According to PBE, Ga on the Ge site (site 2 of 4) in GeN4Si2 (space group P1) (1 out of 4) has a lattice constant a of 5.773 Å, a lattice constant b of 7.980 Å, a lattice constant c of 8.012 Å, a mean distance from the doped site to its 4 nearest neighbours of 1.899 Å and a change in volume per atom of 0.868 %.
According to PW91, CHf5N4 (space group Immm) (remark: doubtful: it includes the strain energy of another functional's geometry) has an energy of formation of -1.80 eV/atom.
According to Stillinger-Weber (force field), the Hg2SSe2TeZn2 (11-20) surface (space group R3m) (10.7-Å-thick slab) has a surface energy of 0.62 J/m2.
According to r2SCAN, Ge on the P site (next to 1 Al and 3 Ga) in AlGaP2 (space group R3m) (+4.5% (0001) biaxial strain ({111} of the parent cubic lattice), 1 out of 14 replaced) has a net spin moment of the cell of 0.926 μB and a largest spin moment on one atom of 0.100 μB.
According to SevenNet-0 (machine-learned potential), Al on the Si site in GeO6Si2 (space group C2) (1 out of 8) has a substitution energy of 1.79 eV.
According to PBE, a neutral O vacancy (site 1 of 4) in CuH2AsO4 (space group Pna21) (32-atom cell, from the pure elements) has a defect formation energy of 1.19 eV.
According to PBE, a neutral C monovacancy in C2MgN4Pb (space group C2/m) (32 atoms per supercell) (remark: doubtful) has a net spin moment of the cell of 0.171 μB and a largest spin moment on one atom of 0.028 μB.
According to MACE-MPA-0+D3(BJ) (machine-learned potential), Mg2TiSnO6 (space group R3) has an elastic constant C44 of 72.47 GPa and a highest zone-centre vibration of the computed cell of 675.7 cm⁻¹.
At the PBE level, NbO5Ta (space group P2/m) shows a volume of 17.8 Å³/atom.
At the PET-OMat-S+D3(BJ) (machine-learned potential) level, a neutral Se monovacancy (site 3 of 3) in S5Se3W4 (space group P3m1) (36-atom cell, μ_i = μ_i(pure element)) shows a defect formation energy of 3.08 eV.
At the LDA level, a (110) film of NiAl (about 12 Å thick, with Si for the outermost Al) shows a calculated band gap of 0.00 eV.
According to LDA, S on the P site (site 2 of 5) in a sheet of AsGe5P5Si (dopant: S, 6.67%) (remark: doubtful) has a work function of 4.48 eV.
According to PBE, neutral antisite Se on the Te sublattice (next to 3 W) in NbSe2Te2W (space group P3m1) (24-atom cell, μ_i = μ_i(pure element)) (remark: doubtful: it includes the strain energy of another functional's geometry) has a defect formation energy of -0.87 eV.
According to r2SCAN+rVV10, B on the N site (next to 6 W) in MoN4W3 (space group Cm) (1 out of 12) (remark: doubtful: it includes the strain energy of another functional's geometry) has a substitution energy of -1.19 eV.
According to r2SCAN, CoIrNiRuSi8 (space group P2/m) has a volume of 13.8 Å³/atom.
At the PBE level, the PdZnZr2 (110) surface (space group P4/mmm) (7.1-Å-thick slab) shows a work function of 4.02 eV.